rev-vdW-DF2 predicts that the surface reaction CH2CH_ads → CH2_ads + CH_ads over Ir(211) has a breaking C–C bond length in the transition state of 1.98 Å, a magnitude of the TS imaginary frequency with the slab atoms held fixed of 385 cm⁻¹, a q_ads(TS), net Bader charge of -0.33 e and a ZPVE correction to the forward barrier height of -0.09 eV.

rev-vdW-DF2 gives the surface reaction CHCHC(CCH)CHC_ads → CHCC(CH)CHC_ads + CH_ads over Ru(10-15) a breaking C–C bond length in the transition state of 2.02 Å, a magnitude of the TS imaginary frequency with the slab atoms held fixed of 336 cm⁻¹, a q_ads(TS), net Bader charge of -1.78 e and a ZPVE correction to the forward barrier height of -0.14 eV.

rev-vdW-DF2 predicts that the reaction CHCHCCO* → C2H2* + CCO* on Cu(111) has a breaking C–C bond length in the transition state of 2.06 Å, a magnitude of the TS imaginary frequency with the slab atoms held fixed of 360 cm⁻¹, a q_ads(TS), net Bader charge of -0.92 e and a ZPVE correction to the forward barrier height of -0.07 eV.

rev-vdW-DF2 predicts that CH3CH* → CH3* + CH* over the Si-terminated (011) facet of IrSi (b < a < c) has a breaking C–C bond length in the transition state of 1.99 Å, a magnitude of the TS imaginary frequency with the slab atoms held fixed of 529 cm⁻¹, a q_ads(TS), net Bader charge of -0.51 e and a ZPVE correction to the forward barrier height of -0.11 eV.

rev-vdW-DF2 predicts that CHCC* → CH* + C2* on Si/CoSi2(111) (Si-terminated substrate, 16.1 added Si/nm²) (in-plane cell area 1.12 nm²) (remark: the barrier may be too high, as the path starts above the reactants' lowest state; the surface itself rearranges) has a breaking C–C bond length in the transition state of 1.99 Å, a magnitude of the TS imaginary frequency with the slab atoms held fixed of 382 cm⁻¹, a q_ads(TS), net Bader charge of -4.03 e and a ZPVE correction to the forward barrier height of -0.07 eV.

rev-vdW-DF2 predicts that the reaction chain-C6* → 2 CCC* on Si-terminated PtSi(011) (axes b < a < c) (chain-C6: a chain of bare carbon atoms) has a breaking C–C bond length in the transition state of 2.49 Å, a magnitude of the TS imaginary frequency with the slab atoms held fixed of 250 cm⁻¹, a q_ads(TS), net Bader charge of -3.24 e and a ZPVE correction to the forward barrier height of -0.09 eV.

rev-vdW-DF2 gives CCC* → C2* + C* on Si-terminated NbSi2(10-12) (remark: the saddle has no imaginary mode on a rigid slab; the barrier may be too low, as DFT didn't follow the whole path) a breaking C–C bond length in the transition state of 2.49 Å, a q_ads(TS), net Bader charge of -4.13 e and a ZPVE correction to the forward barrier height of -0.06 eV.

rev-vdW-DF2 predicts that the carbon-depositing step CHC* → CH* + C* on mixed cobalt/silicon-terminated CoSi(100) has a breaking C–C bond length in the transition state of 2.17 Å, a magnitude of the TS imaginary frequency with the slab atoms held fixed of 359 cm⁻¹, a q_ads(TS), net Bader charge of -2.53 e and a ZPVE correction to the forward barrier height of -0.06 eV.

rev-vdW-DF2 predicts that C2 dissociation (C2* → 2 C*) over Mo(110) has a breaking C–C bond length in the transition state of 2.06 Å, a magnitude of the TS imaginary frequency with the slab atoms held fixed of 411 cm⁻¹, a q_ads(TS), net Bader charge of -1.80 e and a ZPVE correction to the forward barrier height of -0.08 eV.

rev-vdW-DF2 predicts that the reaction cyclo[CCHCHCHCH]* → CHCHCHCHC* on Ni/Si-terminated NiSi(010) (axes b < a < c) has a breaking C–C bond length in the transition state of 2.04 Å, a magnitude of the TS imaginary frequency with the slab atoms held fixed of 362 cm⁻¹, a q_ads(TS), net Bader charge of -2.15 e and a ZPVE correction to the forward barrier height of -0.08 eV.

rev-vdW-DF2 gives the reaction C2H4* → 2 CH2* on Si-terminated tetragonal MoSi2(112) a breaking C–C bond length in the transition state of 2.18 Å, a magnitude of the TS imaginary frequency with the slab atoms held fixed of 99 cm⁻¹, a q_ads(TS), net Bader charge of -1.50 e and a ZPVE correction to the forward barrier height of -0.09 eV.

rev-vdW-DF2 gives the reaction CHCHCHCHC* → CHCHCHC* + CH* on Si-terminated TiSi(210) (axes b < c < a) (remark: the barrier may be too low, as DFT didn't follow the whole path) a breaking C–C bond length in the transition state of 2.21 Å, a magnitude of the TS imaginary frequency with the slab atoms held fixed of 254 cm⁻¹, a q_ads(TS), net Bader charge of -3.19 e and a ZPVE correction to the forward barrier height of -0.10 eV.